{"formula": "Ni3Au", "sg": "Imm2", "case": "+1.5% biaxial strain in the (010) plane", "xc": "PBEsol", "lattice constant a [Å]": 2.707, "lattice constant b [Å]": 8.307, "lattice constant c [Å]": 4.409, "density [g/cm³]": 12.50, "mean distance to the nearest neighbour [Å]": 2.493, "shortest distance from Au to its first shell of neighbours [Å]": 2.571}
{"formula": "LaYO3 (lanthanum yttrium oxide)", "sg": "Cm", "xc": "LDA", "volume [Å³/atom]": 15}
{"formula": "FeRuBi2O6", "sg": "R3", "xc": "r2SCAN", "lattice constant a [Å]": 5.626, "lattice constant c [Å]": 13.71, "density [g/cm³]": 8.891, "mean distance to the nearest neighbour [Å]": 2.079, "shortest distance from Fe to its first shell of neighbours [Å]": 1.975, "longest distance from Fe to its first shell of neighbours [Å]": 2.121}
{"formula": "HfGeO4 (hafnium germanate)", "sg": "P-42_1m", "case": "+1.2% biaxial strain in the (001) plane", "xc": "PW91", "mean electron effective mass [m_e]": 0.41}